DFT results

When the band of the O-H stretch of hydrogen-bonded OH bonded to Si (the 3rd highest in wavenumber of 3 such; one mode per cell) at the reacting site after the step O-H* + Si(nPr)(OMe)3 → O-Si(OMe)3* + C3H8 on α-cristobalite SiO2(101) with 4.9 single silanols per nm² (1.6 nm² cell) is calculated with rev-vdW-DF2 (remark: such values missed their lab check in r2SCAN+rVV10; the product may have lower forms), the wave number (harmonic) is 3202 cm⁻¹. When Cl migration by the interstitial mechanism in Nb4N3 (I4/mmm) (on the way Cl takes a site of N and pushes that atom out) is calculated with r2SCAN+rVV10 on rescaled r2SCAN geometries (remark: not checked against measurements; the small cell strains the saddle, raising its energy; a lower path may have been missed), the migration energy for three-dimensional diffusion excluding zero-point energy is 4.19 eV and the E<sub>m</sub> for 3D diffusion (incl. r2SCAN ZPE) is 4.19 eV. When titanium monoaluminide (P4/mmm) (L10 structure, in tension along [110], other stresses relaxed) is calculated with RPBE (remark: not checked against measurements; in r2SCAN an instability sets in before the peak), the nominal tensile strain at the stress maximum is 13.8 %. We ran rev-vdW-DF2 on an ordered monolayer of the amine C12H27N (R-NH2 → RNH2*, R = dodecyl) on bare (100) surface of TiC (remark: not checked against measurements; a small difference, which magnifies errors) and found that its ΔE<sub>rxn</sub> per additional molecule for a coverage change from 3.57 to 4.29 nm⁻² (exothermic if negative) is -1.4 eV and its ΔE<sub>rxn</sub> per additional molecule for a coverage change from 4.29 to 5.36 nm⁻² (exothermic if negative) is -1.5 eV. When the aqueous oxidation of the Si-Si bond of Si(OH)-Si at a corner of a ten-atom cage cut from silicon and capped with H, as on a (111) face (a cluster model of silicon) by H2SO5 (3 further explicit waters, etchant at 1 mol/L, its parts already together, multistep oxidation) is calculated with ωB97M-V/C-PCM//B3LYP-D4 (remark: this method missed its lab check), the free energy of activation ΔG<sub>act</sub> (25 °C, max. rise from reactants or any prior minimum) is 99.2 kJ mol⁻¹ and the log10(k<sub>Eyring</sub>/s⁻¹) per bond at 25 °C with 1 mol/L pre-associated etchant is -4.6. We ran harmonic transition-state theory on rev-vdW-DF2 on the reaction N2O* → NO* + N* on Mo(110) precovered with 1.8 CH2CHCHCH2 per nm² (1.12 nm² cell) (remark: this method missed its lab check on clean surfaces' barriers; the layer rearranges into a lower form than its reference; the layer has a lower arrangement that the search missed; the layer rearranges into a higher form than its reference, and a lower one may exist) and found that its log10 of the reverse rate constant in s⁻¹ at 300 °C, per site at unit coverages is -11.0. When InAs (F-43m) with Sn on 6.25% of the As sites (1.1×10²¹ cm⁻³) (periodic array of neutral dopants, at the undoped r2SCAN+rVV10 lattice, no spin-orbit coupling) is calculated with TASK on r2SCAN geometries (remark: not checked against measurements), the host-core-aligned shift of the valence band maximum (VBM) with doping is 0.337 eV, the Bloch spectral weight of the VB edge is 79 %, the proportion of the VBM wavefunction residing on Sn is 16 %, the ΔE<sub>CBM</sub> (doped minus undoped, host cores aligned) is 0.197 eV, the unfolded spectral weight of the conduction band minimum is 95 % and the CBM weight on Sn is 2.5 %. We ran r2SCAN on HSE06 geometries on niobium on the hafnium site (Nb<sub>Hf</sub>) in baddeleyite-type hafnium(IV) oxide (charge 0, spin 1/2, about C1 symmetry, nucleus: O with 1 Nb at 2.16 Å and 3 Hf at 2.16 to 2.26 Å, 2.16 Å from the atom with the most spin) and found that its C<sub>Q</sub>(¹⁷O) is -1.02 MHz and its ∫(ρ↑ − ρ↓) dV over the atom's Voronoi cell is 0.032 electrons.